| Compound | System | Theory | Remark | Result |
|---|---|---|---|---|
| Cl on S's site in free-standing monolayer 1T-PtS2 | - | r2SCAN+rVV10 | a lower bound, as the guest's own compounds aren't counted; not checked against measurements | energy of formation when neutral, platinum-rich, taking chlorine from Cl2 gas -0.13 eV; energy of formation when neutral, sulfur-rich, taking chlorine from Cl2 gas 0.42 eV |
| S at the Σ11 (113)[1-10] symmetric tilt grain boundary of fcc Cu | one solute atom per 0.85 nm² | r²SCAN | only its sign was checked against measurements | effect of solute on work of separation, per solute atom, Rice-Wang (positive = cohesion-enhancing, negative = embrittling), without solute rearrangement to other surface sites -1.80 eV; change in work of separation per area, solute retained at the site exposed by cleavage -0.34 J/m2 |